DFT results

SrMg8Ga4 [I4/mmm], interstitial O by r2SCAN meta-GGA -> binding energy for single-O insertion 5.34 eV, volume change on inserting one O atom -6.9 Å³, net spin moment change of the simulation cell after inserting one oxygen atom 0.00 μ_B
HfTiPd6 [P63/mmc], interstitial O by MS2 (remark: sensitive to the k-mesh) -> binding energy for single-O insertion 0.83 eV
tetragonal Sn₂GaPd₉ [#107], Oᵢ defect by r2SCAN meta-GGA -> binding energy for single-O insertion -0.15 eV, volume change on inserting one O atom 11.0 Å³, net spin moment change of the simulation cell after inserting one oxygen atom 0.00 μ_B
monoclinic Ge₂SbTe₄ [#12], Oᵢ defect by r2SCAN+rVV10 -> binding energy for single-O insertion 1.14 eV, volume change on inserting one O atom 39.7 Å³, net spin moment change of the simulation cell after inserting one oxygen atom 0.00 μ_B
monoclinic GaZnBa₂ [#11], Oᵢ defect by r2SCAN meta-GGA -> binding energy for single-O insertion 4.55 eV, volume change on inserting one O atom 10.2 Å³, net spin moment change of the simulation cell after inserting one oxygen atom -1.41 μ_B
TiVC [I-42d], interstitial O by r2SCAN meta-GGA -> binding energy for single-O insertion 4.31 eV, volume change on inserting one O atom 0.4 Å³, net spin moment change of the simulation cell after inserting one oxygen atom 0.00 μ_B
hexagonal MoN₂ [#187], Oᵢ defect by r2SCAN meta-GGA -> binding energy for single-O insertion -3.91 eV, volume change on inserting one O atom 11.9 Å³, net spin moment change of the simulation cell after inserting one oxygen atom 0.00 μ_B
tetragonal MnNi₁₈O₂₀ [#139], Oᵢ defect by r2SCAN+U -> binding energy for single-O insertion -1.88 eV, volume change on inserting one O atom 10.3 Å³, net spin moment change of the simulation cell after inserting one oxygen atom 0.00 μ_B, abs(ΔV) for one added O atom 10.34 Å³
tetragonal In₂Mg₆N [#123], Oᵢ defect by r2SCAN meta-GGA -> binding energy for single-O insertion 4.68 eV, volume change on inserting one O atom -5.9 Å³, net spin moment change of the simulation cell after inserting one oxygen atom 0.00 μ_B
perovskite RuYO₃, Oᵢ defect by r2SCAN meta-GGA -> binding energy for single-O insertion -1.42 eV, volume change on inserting one O atom 6.3 Å³, net spin moment change of the simulation cell after inserting one oxygen atom 0.00 μ_B
Sc3PS2 [Immm], interstitial O by r2SCAN meta-GGA -> binding energy for single-O insertion 2.71 eV, volume change on inserting one O atom 13.3 Å³, net spin moment change of the simulation cell after inserting one oxygen atom 0.00 μ_B
Ni7B3 [P63mc], interstitial O by r2SCAN meta-GGA -> binding energy for single-O insertion -0.54 eV, volume change on inserting one O atom 12.8 Å³, net spin moment change of the simulation cell after inserting one oxygen atom 0.00 μ_B
V5Si3 [I4/mcm], interstitial O by r2SCAN meta-GGA -> binding energy for single-O insertion 1.72 eV, volume change on inserting one O atom 10.0 Å³, net spin moment change of the simulation cell after inserting one oxygen atom 0.00 μ_B
orthorhombic PdMgEu [#62], Oᵢ defect by r2SCAN meta-GGA -> binding energy for single-O insertion 4.22 eV, volume change on inserting one O atom 7.6 Å³, net spin moment change of the simulation cell after inserting one oxygen atom -0.56 μ_B
triclinic AlGe [#2], Oᵢ defect by r2SCAN meta-GGA -> binding energy for single-O insertion 3.59 eV, volume change on inserting one O atom 13.2 Å³, net spin moment change of the simulation cell after inserting one oxygen atom 0.00 μ_B
hexagonal Al₃Hf₅N [#193], Oᵢ defect by r2SCAN meta-GGA -> binding energy for single-O insertion 3.92 eV, volume change on inserting one O atom 2.6 Å³, net spin moment change of the simulation cell after inserting one oxygen atom 0.00 μ_B